First-principles data

Task: estimate the r2SCAN+rVV10 result for InP(110) + 1.4 F/nm² (adsorbed on the bare surface) (1.47 nm² slab cell) (remark: from a provisional projection).
Answer: F-P ICOHP (avg.), added F attached to 1 P -7.82 eV and avg. F-P bond order from ICOBI, added F on 1 P 0.70